Computed values

r²SCAN+rVV10 gives the reaction MoCl5 → MoCl4* + Cl* at a full inhibitor layer of acetic acid (bound by AcOH → C2H3O2* + ½ H2; 7.4 per nm²) on bare (110) face of tungsten (1.48 nm² cell) (remark: not checked against measurements; from a constrained structure, not a true saddle; the inhibitors move aside, over an unknown barrier) a transition-state energy (relative to the separated reactants) of 2.01 eV and a shift of the transition-state energy by the inhibitor (inhibited less uninhibited surface, each at its best site) of 8.77 eV.
optB88-vdW//rev-vdW-DF2 gives surface decomposition of CH₃Br* to CH₃* + Br* on the Si termination of tetragonal-phase WSi₂(112) (remark: the same calculation in rev-vdW-DF2 missed its lab check) an activation barrier from the adsorbed reactant of 0.46 eV and an energy of the transition state relative to the gas-phase reactant of 0.00 eV.
harmonic transition-state theory on RPBE//rev-vdW-DF2 gives CHNH(a) → CH(a) + NH(a) on the molybdenum (321) surface a log10 of the forward rate constant in s⁻¹ (200 °C) of 6.3, a log10 of the forward rate constant in s⁻¹ (300 °C) of 7.5, a log10 of the forward rate constant in s⁻¹ (400 °C) of 8.4 and a log10 of the backward rate constant in s⁻¹ (300 °C, per site at unit coverages) of -1.5.
HSE06 gives an interstitial N atom in ZrHfO₄ [Pc, no. 7] (polar orthorhombic phase, Hf and Zr in alternate (001) planes, charge -2, spin 1/2, about C1 symmetry, nucleus: Zr with 7 O at 2.08 to 2.49 Å and 1 N at 2.27 Å, 2.27 Å from the atom with the most spin) (remark: this charge is never the stable one) a quadrupole coupling eQVzz/h of ⁹¹Zr of -30.8 MHz, a field-gradient asymmetry η of 0.72, a net spin on the atom (in its Voronoi cell) of 0.001 electrons, a net s spin on the atom (in its PAW sphere) of -0.001 electrons and a net d spin on the atom (in its PAW sphere) of 0.001 electrons.